Formula, Symmetry, System, Method, Remark, E_f [eV]
SrNbO3, I4/mcm, "neutral O vacancy (4-fold site), 40-atom cell, from the pure elements", TM, doubtful: it includes the strain energy of another functional's geometry, 6.12
trigonal Pt₇Cu₂, P-31m, "neutral interstitial boron (Bᵢ), 27-atom host supercell, Pt-rich regime", DFT-HSE06, doubtful: it includes the strain energy of another functional's geometry, -0.37
CrTiVSe4, P1, "neutral V-on-Ti antisite, 35-atom cell, from the pure elements", DFT-r2SCAN, -, 0.68
orthorhombic ordered Si₀.₅Sn₀.₅, Pmm2, "neutral silicon vacancy (VSi) (site 6 of 6), 24-atom host supercell, Si-rich regime", DFT-r2SCAN, -, 3.00
monoclinic In₆Al₂N₅P₃, Cm, "neutral nitrogen self-interstitial (Nᵢ), 32-atom host supercell, chemical potentials taken from the elemental phases", MACE-MPA-0 (machine-learned potential), -, 1.58
rhombohedral Ba₂PtNi, R3m, "neutral nickel vacancy (VNi), 28-atom host supercell, chemical potentials taken from the elemental phases", DFT-PBEsol, -, 0.31
tetragonal RuPt₂NiAl₄, I4/mmm, "neutral nickel on the ruthenium site (NiRu), 32-atom host supercell, chemical potentials taken from the elemental phases", WC, doubtful: it includes the strain energy of another functional's geometry, 0.51
orthorhombic WMo₂Ru₅, Fmm2, "neutral tungsten on the ruthenium site (WRu) (site 1 of 3), 32-atom host supercell, chemical potentials taken from the elemental phases", rev-vdW-DF2, doubtful: it includes the strain energy of another functional's geometry, 0.88